Crystal	Symmetry	experiment	Functional	Remark	Formation energy [eV/atom]
intermetallic Nb3Cr3Ga2	#25	-	GGA-PBE	-	-0.02
ordered Ba0.5Sr0.5In2P2	#164	-	GGA-PBE	-	-0.60
Al3NO3	#166	-	MACE-MPA-0 (machine-learned potential)	-	-2.64
SbB3P4	Amm2	-	MACE-MPA-0 (machine-learned potential)	doubtful: it includes the strain energy of another functional's geometry	0.54
magnesium cobalt oxide (MgCoO2)	#156	-	vdW-DF-C09	doubtful: it includes the strain energy of another functional's geometry	-1.74
NiCu	I41/amd	-	GGA-PBE	-	0.03
BaCO3	R32	BaCO3 (witherite, Pnma): formation enthalpy = -291.3 kcal/mol, or -2.526 eV/atom (single crystal, 298 K)	GGA-PBEsol	-	-2.28
HgAg2SiTe4	#121	-	r²SCAN	-	-0.14
B4N3P	P-6m2	-	MACE-MPA-0+D3(BJ) (machine-learned potential)	-	-0.39
thallium copper sulfide (TlCu4S3)	#123	-	GGA-PBE	-	-0.26
intermetallic AuCu9Ga2	#156	-	SevenNet-l3i5 (machine-learned potential)	-	0.03
intermetallic MnFeCo3Ni3	#115	-	SevenNet-l3i5 (machine-learned potential)	-	-0.04